Computed values

We ran RPBE//r2SCAN+rVV10 on the etch step (*O)3SiF + HF(g) → (*O)2SiF2 + *OH (HF breaking the Si-O back bond) on amorphous SiO₂ slab carrying 4.1 F atoms per nm² of surface (Si site, starting coordination 1 F (1.56 Å) + 3 O (1.61, 1.62, 1.64 Å), rupture of the 1.64 Å bond, lateral cell area 1.45 nm²) (remark: not checked against measurements; one patch of a glass that a learned potential made; one site of one small amorphous model; the surface is metastable, as it has a lower form) and found that its reactant adsorption energy (negative if bound) is 0.04 eV, its E(product) − E(separated reactants) is -1.23 eV and its reaction energy from separated reactants to product at the most favorable site found is -1.31 eV.